First-principles data

We ran DFT-r2SCAN on Cu$_2$NiAl (221) (P4/mmm, #123) (no spin) and found that its surface energy is 1.87 J/m2.

When the (011) surface of WCd7As16 (I222) is calculated with r²SCAN+rVV10, the surface energy is 0.56 J/m2.

When columbite MgNb$_2$O$_6$ (311) is calculated with DFT-r2SCAN, the surface energy is 1.09 J/m2.

When NiAs-type PtBi (21$\bar{3}$0) (P6$_3$/mmc, #194) is calculated with r²SCAN+rVV10, the surface energy is 0.94 J/m2.

We ran DFT-r2SCAN on Sn$_3$BN$_3$ (0001) (P6$_3$/m, #176) and found that its surface energy is 0.46 J/m2.

We ran DFT-r2SCAN on Ti$_6$Sn$_2$O (20$\bar{2}$1) (P$\bar{3}$m1, #164) and found that its surface energy is 1.51 J/m2.

When Cr$_4$ZrN$_5$ (10$\bar{1}$7) (P6$_3$/mmc, #194) is calculated with DFT-r2SCAN, the surface energy is 2.45 J/m2.

When the (100) surface plane of SnO(SO$_4$) (Pnna, #52) is calculated with DFT-r2SCAN, the surface energy is 0.71 J/m2.